Compound  Symmetry  System  Functional  Result
Mg4Al3Cr4SbS16 (001)  P2/m, #10  -  r2SCAN  γ_surf 0.6 J/m^2
NaCuTe2 (10-2)  P2_1/c, #14  -  r2SCAN  γ_surf 0.2 J/m^2
GaAlN2  Pna21  neutral Ga vacancy  r2SCAN  change in net spin moment caused by a single vacancy 3 μB
Ti4GeSi3  P21/m  -  r2SCAN  G 99 GPa; Young's modulus 243 GPa